{"formula": "Mo3Ru", "sg": "No. 223", "xc": "DFT (r2SCAN)", "magnetization M [μB per atom]": 0.00}
{"formula": "GaGeSe", "sg": "No. 166", "xc": "GLLB-SC", "calculated ΔEg (smallest vertical gap minus band gap, GLLB-SC) [eV]": 0.00}
{"formula": "KTaTe3", "sg": "P63/mmc", "xc": "r²SCAN+rVV10", "calculated density [g cm⁻³]": 6.02, "decomposition energy (negative if stable) [meV per atom]": 41, "cohesive energy of the solid [eV per atom]": 3.99, "Fermi-level density of states [per eV per atom]": 0.40}
{"formula": "RbPdP", "sg": "No. 129", "xc": "vdW-DF3-opt2", "magnetization M [μB per atom]": 0.00}